Calculated properties

When Sb on Zn's site in ZnInGaO4 (R3m) (ordered model, charge +2, 1 unpaired electron, no free-carrier scattering, 1e20 defects/cm³, averaged over directions) is calculated with r2SCAN + T-matrix and Boltzmann transport (remark: this method missed its lab check on dopants that give free carriers; the defect's scattering is probably a little low; leaves out scattering by the defect's spin or reorientation; the real, disordered material conducts heat much less well), the LTC at room temperature with a 20 nm boundary MFP is 4.47 W m⁻¹ K⁻¹, the LTC at room temperature with a 100 nm boundary MFP is 6.51 W m⁻¹ K⁻¹ and the LTC at room temperature with a 1000 nm boundary MFP is 8.86 W m⁻¹ K⁻¹.
We ran HSE06 (partly with r2SCAN force constants) + T-matrix and Boltzmann transport on scandium replacing indium (Sc_In) in bixbyite In₂O₃ (+2 charge state on the C2 indium site, excluding phonon scattering by free carriers) (remark: the same calculation in r2SCAN missed its lab check on dopants that give free carriers; the defect's scattering is probably a little low) and found that its κ_ph (T = 300 K, n_def = 1 × 10¹⁷ cm⁻³) is 12.8 W m⁻¹ K⁻¹, its phonon thermal conductivity at room temperature and a defect density of 1 × 10¹⁸ cm⁻³ is 12.7 W m⁻¹ K⁻¹, its lattice thermal conductivity κ_l (300 K, 1e19 defects/cm³) is 12.6 W m⁻¹ K⁻¹, its k_ph (300 K, defect conc. 1e20 cm⁻³) is 11.4 W m⁻¹ K⁻¹ and its lattice thermal conductivity (LTC) with 1 × 10^21 defects/cm^3 at room temperature is 7.52 W m⁻¹ K⁻¹.
When gold replacing hafnium (Au_Hf) in monoclinic HfO₂ (q = -3, Au relaxed off-site to a vacancy–interstitial-like geometry, no electron–phonon scattering, isotropic average) is calculated with r2SCAN + T-matrix and Boltzmann transport (remark: this method missed its lab check on dopants that give free carriers; the defect's scattering is probably a little low; the host's anharmonic force constants fit less well than usual), the κ_ph (T = 300 K, n_def = 1 × 10¹⁷ cm⁻³) is 13.0 W m⁻¹ K⁻¹, the phonon thermal conductivity at room temperature and a defect density of 1 × 10¹⁸ cm⁻³ is 12.9 W m⁻¹ K⁻¹, the lattice thermal conductivity κ_l (300 K, 1e19 defects/cm³) is 11.9 W m⁻¹ K⁻¹, the k_ph (300 K, defect conc. 1e20 cm⁻³) is 8.12 W m⁻¹ K⁻¹ and the lattice thermal conductivity (LTC) with 1 × 10^21 defects/cm^3 at room temperature is 3.64 W m⁻¹ K⁻¹.
We ran r2SCAN + T-matrix and Boltzmann transport on Cu on Si's site in 3C-SiC (F-43m) (charge -1, 2 unpaired electrons, no free-carrier scattering, 1e20 defects/cm³) (remark: this method missed its lab check on dopants that give free carriers; the defect's scattering is probably a little low; leaves out scattering by the defect's spin or reorientation; may not be converged in the phonon mesh; rough, as its electronic state depends on the k-points; sensitive to a small gap between the defect's levels) and found that its κ_lat at room temperature with the defect modeled as a pure force-constant perturbation is 145 W m⁻¹ K⁻¹.
We ran r2SCAN + T-matrix and Boltzmann transport on interstitial carbon (Cᵢ) in zinc blende BP (F4̄3m) (zero net charge) (remark: this method missed its lab check; rough, as it's largely extrapolated to long waves) and found that its lattice thermal conductivity (LTC) with 1 × 10^21 defects/cm^3 at room temperature is 42.8 W m⁻¹ K⁻¹.
When tungsten replacing germanium (W_Ge) in zinc blende Ge₀.₅Si₀.₅ (F4̄3m) (ordered host, defect in charge state -2, excluding free-carrier scattering) is calculated with HSE06 (partly with r2SCAN force constants) + T-matrix and Boltzmann transport (remark: the same calculation in r2SCAN missed its lab check on dopants that give free carriers; from a small supercell, whose images affect the defect strongly; the real, disordered material conducts heat much less well), the κ_ph (T = 300 K, n_def = 1 × 10¹⁷ cm⁻³) is 132 W m⁻¹ K⁻¹, the phonon thermal conductivity at room temperature and a defect density of 1 × 10¹⁸ cm⁻³ is 125 W m⁻¹ K⁻¹, the lattice thermal conductivity κ_l (300 K, 1e19 defects/cm³) is 92.9 W m⁻¹ K⁻¹, the k_ph (300 K, defect conc. 1e20 cm⁻³) is 43.8 W m⁻¹ K⁻¹ and the lattice thermal conductivity (LTC) with 1 × 10^21 defects/cm^3 at room temperature is 14.9 W m⁻¹ K⁻¹.
We ran HSE06 (partly with r2SCAN force constants) + T-matrix and Boltzmann transport on interstitial argon (Arᵢ) in diamond (C) (zero net charge) (remark: the same calculation in r2SCAN missed its lab check; rough, as it's largely extrapolated to long waves; from a small supercell, whose images affect the defect strongly) and found that its lattice thermal conductivity (LTC) with 1 × 10^21 defects/cm^3 at room temperature is 236 W m⁻¹ K⁻¹.
When nitrogen replacing selenium (N_Se) in sphalerite SeZn (net charge -1 per defect, number density 1 x 10^20/cm^3, scattering by free charge carriers excluded) is calculated with r2SCAN + T-matrix and Boltzmann transport (remark: this method missed its lab check on dopants that give free carriers; the defect's scattering is probably a little low), the LTC at room temperature with a 20 nm boundary MFP is 3.47 W m⁻¹ K⁻¹, the LTC at room temperature with a 100 nm boundary MFP is 6.65 W m⁻¹ K⁻¹ and the LTC at room temperature with a 1000 nm boundary MFP is 11.2 W m⁻¹ K⁻¹.
When interstitial copper (Cuᵢ) in corundum-type Ga₂O₃ (defect charge +1, conc. 1E20 cm-3, w/o free-carrier scattering, directional avg.) is calculated with r2SCAN + T-matrix and Boltzmann transport (remark: this method missed its lab check on dopants that give free carriers; the defect's scattering is probably a little low; rough, as an atom is too loosely held to be harmonic), the lattice thermal conductivity κ_L at room temperature with the defect modeled as a massless force-constant perturbation is 12.7 W m⁻¹ K⁻¹.